Calculated properties

compound  symmetry  case  theory  remark  theoretical VBM–CBM gap [eV]
Cu2BaO2  I41/amd  +1% strain applied along the [001] axis  B3PW91  -  3.15
ordered Ta1.5Nb0.5SnSe6  P1  -  HLE17  -  0.35
Mn3Fe5  I4/mmm  -  HSE12  doubtful: it relaxed to a cell whose proportions differ from the given one's by over 8%  0.00
Ti2Sn3SSe9  P3m1  cell parameters taken from Sn3Zr2SSe9  GW (G0W0 from HSE06)  -  1.06
La2BaN2  I4/mmm  cell parameters taken from BaY2N2  vdW-DF2  -  0.00
Hf2FeSi  Pmmn  -  HSE06 hybrid DFT  -  0.00
Cu2Pd4YSi  R-3m  under biaxial strain of -0.75% in the (0001) plane  HSE06 hybrid DFT  -  0.00
Hf2Mn2CSi2  I4/mmm  ferromagnetic (001) sheets with alternating magnetization  r2SCAN+SOC  -  0.00
CoIr2W  I4/mmm  spin-parallel state  GGA-PBEsol  -  0.00
In2Se3S2  Cm  -  r2SCAN+rVV10  -  1.03
Pd5Pt2Fe2  C2/m  ferromagnetic (110) sheets with alternating magnetization  OFR2  -  0.00
C10H8I2N2Pt  C2/c  4 GPa  rVV10  -  1.25
Rb3Cl2Br  P-3m1  cell parameters taken from K3Cl2Br  HSE06@PBE  -  6.13
Zn4SnSe5  I4/mmm  5 GPa  OFR2  -  0.00
In8Pb3  C2/m  -  optB88-vdW  -  0.00
In2Pb3O5Se  P4/mmm  -  GGA-PBEsol  doubtful: the gap is so narrow that the bands may be crossed or inverted  0.03